amorphous InGaZnO4 of low density (5.24 g/cm³), Ga atom (with a share of the trapped electrons; neighbours O at 1.87, 1.91 and 1.98 Å; nearest metal In at 2.70 Å; 1.52 Å from the defect) at an O vacancy (charge 0; the missing O was bonded to 1 In, 1 Ga and 1 Zn; nearest metals Ga at 1.5 Å, In at 1.9 Å, Zn at 3.0 Å, Zn at 3.4 Å and Zn at 3.7 Å); HSE06 on r2SCAN geometries (remark: such values missed their lab check; a learned potential made the glass); quadrupole coupling C_Q of ⁷¹Ga: -27.5 MHz; field-gradient asymmetry η: 0.56
amorphous oxide with a metal composition of In:Ga:Zn = 1:3:2, Ga atom (bonded to 4 O at 1.77 to 1.89 Å), non-defective cell, melt-quench realization 5; LAK on r2SCAN geometries (remark: such values missed their lab check; a learned potential made the glass); quadrupole coupling C_Q of ⁷¹Ga: -20.2 MHz